DFT results

When the band of the symmetric B-H stretch of BH3 bonded to Si (one mode per cell) at the reacting site after the step B2H6(g) → BH3* + BH3(g) (at an adatom and the nearest rest atom (bare Si and bare Si)) on clean Si(111)-2×2 with adatoms (supercell cross-section 1.5 nm²) is calculated with GGA-PBEsol (remark: not checked against measurements; the product may have lower forms), the absolute IR intensity A per cell (E-field perpendicular to the surface) is 12 km/mol.
When the band of the torsion of OH bonded to Si (mixed with the N-C stretch of CH3 bonded to N; rock of CH3 bonded to C; one mode per cell) at the reacting site after the step O-H* + Hf(NEtMe)4 → O-Hf(NEtMe)3* + HNEtMe on α-cristobalite SiO₂(101) with a single-silanol density of 4.9 nm⁻² (supercell cross-section 1.6 nm²) is calculated with r2SCAN+rVV10 (remark: not checked against measurements; the product may have lower forms), the absolute IR intensity A per cell (E-field perpendicular to the surface) is 3.7 km/mol.